Crystal & Space group & Theory & Result \\
\hline
LiCaPuCl6 & P-31c & HSE06 hybrid DFT & computed E_g^dir 3.67 eV \\
VOCl3 & Pnma & r²SCAN+rVV10 & computed E_g^dir 2.84 eV \\
CdF6Se & R-3 & HSE06 hybrid DFT & computed E_g^dir 5.28 eV; computed band gap with SOC 4.79 eV \\
Br7GaZr & Pc & HSE06 hybrid DFT & computed E_g^dir 4.06 eV; computed band gap with SOC 3.99 eV \\